DFT results

* NbNiPd2 [#59]: r2SCAN interband ε2 averaged over 800–2500 nm 31
* Mg2Pt3Au3 [#47]: r2SCAN L* (CIELAB colour) 83, CIELAB a* -3, CIE 1976 b* coordinate 2, C* (CIELAB color) 3
* Bi4Ti3O12 [#41]: r2SCAN Bi 6s PDOS per atom integrated over occupied states 1.8, occupied Bi 6s band center relative to the valence band maximum -8.20 eV, Bi 6p PDOS per atom integrated over occupied states 1.3, occupied Bi 6p band center relative to the valence band maximum -3.56 eV, Ti 3d PDOS per atom integrated over occupied states 2.0, occupied Ti 3d band center relative to the valence band maximum -3.19 eV
* URu2Zn20 [#227], Mössbauer signal from 99Ru nuclei: r2SCAN isomeric shift of ruthenium referred to Ru metal -0.45 mm/s, eQV_zz(Ru) -0.55 mm/s, Ru-site Vzz -7.13 ×10²¹ V/m²
* MgPd4PtAs [#123]: r2SCAN D(EF) 0.26 per eV per atom
* YO [#70]: r2SCAN Drude plasma frequency 1.24 eV, rms electron group velocity at EF 3.02 ×10⁵ m/s, electrical resistivity times electron MFP 104 ×10⁻¹⁶ Ω m², ħω_p,min 0.85 eV, largest principal value of ωp 1.63 eV, ρλ product along the best axis 68.3 ×10⁻¹⁶ Ω m²
* ScRuIn [#63]: r2SCAN modulus of the ruthenium nuclear quadrupole coupling e²Qq/h 26.6 MHz, highest nuclear quadrupole resonance frequency of ruthenium 7.91 MHz, In-site Vzz -6.96 ×10²¹ V/m², quadrupole asymmetry parameter for indium 1, modulus of the indium nuclear quadrupole coupling e²Qq/h 130 MHz, highest nuclear quadrupole resonance frequency of indium 19.8 MHz
* Rh5Cu [Cm]: r2SCAN mean Bader charge on rhodium atoms -0.05 e, mean Bader charge on copper atoms 0.24 e
* Fr2Ga2As2O [#12]: r²SCAN+rVV10 As 4p PDOS per atom integrated over occupied states 4.0, occupied As 4p band center relative to the valence band maximum -1.82 eV, O 2p PDOS per atom integrated over occupied states 5.1, occupied O 2p band center relative to the valence band maximum -3.40 eV
* TiAu [P4/mmm]: r2SCAN shear modulus μ 57.9 GPa, tensile modulus 154 GPa, Poisson's ratio 0.33, crystal density 12 g/cm3, K 150 GPa, universal elastic anisotropy (AU) 0.88
* Ce3Ni6Si2 [#229]: r2SCAN μ_0M_s 0.21 T, spin polarisation P(EF) 91 %
* CaIn2Bi2 [#139]: r²SCAN+rVV10 bare Drude plasma energy 5.61 eV, lowest bare plasma energy over all polarisations 5.10 eV, first (lowest) plasmon energy 12.73 eV, localised surface plasmon Q factor (−ε1/ε2) for 633 nm light 0.53, solar absorptance of an opaque sample 37 %, VLT (10 nm film) 24 %